formula & space group & case & theory & volume [Å³/atom] \\
\hline
Ba$_{2}$BiO$_{6}$Sc & Fm$\bar{3}$m & - & PBEsol & 14.6 \\
S$_{4}$TaV & P2$_{1}$2$_{1}$2 & - & PBEsol & 17.4 \\
BaO$_{6}$W$_{2}$ & P$\bar{3}$1m & - & vdW-DF2 & 16.5 \\
ordered Cd$_{0.2}$Hg$_{0.8}$Se & I$\bar{4}$ & -4.5% biaxial strain in the (001) plane & Stillinger-Weber (force field) & 26.9 \\